DFT results

With r2SCAN meta-GGA, we obtain for YMgPt$_{4}$Si$_{2}$ (space group Amm2) (remark: metallic, and in good metals electrons carry most of the heat) a bulk-to-shear modulus ratio of 2.78, a longitudinal wave velocity of 4.45 km/s, a shear sound velocity of 2.19 km/s, an average elastic wave velocity v$_{m}$ of 2.46 km/s, a Θ$_{D}$ of 288 K and a theoretical minimum κ$_{L}$ of 0.76 W m⁻¹ K⁻¹.
Calculations on pyrite-type magnesium ditelluride with r2SCAN+rVV10 yield a bulk-to-shear modulus ratio of 1.65, a longitudinal wave velocity of 3.85 km/s, a shear sound velocity of 2.23 km/s, an average elastic wave velocity v$_{m}$ of 2.48 km/s, a Θ$_{D}$ of 240 K and a theoretical minimum κ$_{L}$ of 0.49 W m⁻¹ K⁻¹.
With r2SCAN meta-GGA, we obtain for SrAg$_{2}$GeS$_{4}$ (space group I222) a bulk-to-shear modulus ratio of 2.61, a longitudinal wave velocity of 3.95 km/s, a shear sound velocity of 1.99 km/s, an average elastic wave velocity v$_{m}$ of 2.23 km/s, a Θ$_{D}$ of 235 K and a theoretical minimum κ$_{L}$ of 0.55 W m⁻¹ K⁻¹.
Calculations on WRhIr (space group P2$_{1}$/m) with r2SCAN meta-GGA (remark: metallic, and in good metals electrons carry most of the heat) yield a bulk-to-shear modulus ratio of 1.93, a longitudinal wave velocity of 5.60 km/s, a shear sound velocity of 3.10 km/s, an average elastic wave velocity v$_{m}$ of 3.46 km/s, a Θ$_{D}$ of 423 K and a theoretical minimum κ$_{L}$ of 1.1 W m⁻¹ K⁻¹.
Calculations on MgRhPt2 (space group P4/mmm) with r2SCAN meta-GGA (remark: metallic, and in good metals electrons carry most of the heat) yield a bulk-to-shear modulus ratio of 2.24, a longitudinal wave velocity of 4.74 km/s, a shear sound velocity of 2.51 km/s, an average elastic wave velocity v$_{m}$ of 2.81 km/s, a Θ$_{D}$ of 340 K and a theoretical minimum κ$_{L}$ of 0.90 W m⁻¹ K⁻¹.
With r2SCAN+U, we obtain for Ag$_{7}$FeF$_{12}$ (space group R$\bar{3}$) (remark: metallic, and in good metals electrons carry most of the heat) a bulk-to-shear modulus ratio of 5.51, a longitudinal wave velocity of 3.54 km/s, a shear sound velocity of 1.35 km/s, an average elastic wave velocity v$_{m}$ of 1.54 km/s, a Θ$_{D}$ of 188 K and a theoretical minimum κ$_{L}$ of 0.59 W m⁻¹ K⁻¹.
With r2SCAN+rVV10, we obtain for PbO2 (space group P21/m) a bulk-to-shear modulus ratio of 1.84, a longitudinal wave velocity of 2.43 km/s, a shear sound velocity of 1.36 km/s, an average elastic wave velocity v$_{m}$ of 1.52 km/s, a Θ$_{D}$ of 176 K and a theoretical minimum κ$_{L}$ of 0.44 W m⁻¹ K⁻¹.
With r2SCAN meta-GGA, we obtain for YScMg (space group I4mm) (remark: metallic, and in good metals electrons carry most of the heat) a bulk-to-shear modulus ratio of 1.89, a longitudinal wave velocity of 4.94 km/s, a shear sound velocity of 2.75 km/s, an average elastic wave velocity v$_{m}$ of 3.06 km/s, a Θ$_{D}$ of 304 K and a theoretical minimum κ$_{L}$ of 0.65 W m⁻¹ K⁻¹.